r²SCAN gives zinc thioaluminate (ZnAl2S4) in I-4 a computed band gap of 3.7 eV. When ZnAl2S4 (layered hexagonal) is measured, the band gap is 4.36 eV.
r2SCAN+rVV10 predicts that AgCd2GaSe4 in Cm has a shear modulus of 14 GPa and a Young's modulus of 39 GPa.
r²SCAN gives SnAuY2(110) in Amm2 a work function of 3.6 eV.
r²SCAN gives Bi2P4O13 in C2/c an electronic permittivity by r2SCAN of 3.14.